First-principles data

hexagonal Mo2Ir3Co3 (P-6m2), Re on the Mo site (Re_Mo) (site 1 of 2), on 1 of 6 sublattice sites by r²SCAN -> a-axis lattice constant 5.364 Å, cell length c 4.245 Å, mean distance between the dopant and its 12 nearest neighbours 2.651 Å, change in cell volume per atom -0.214 %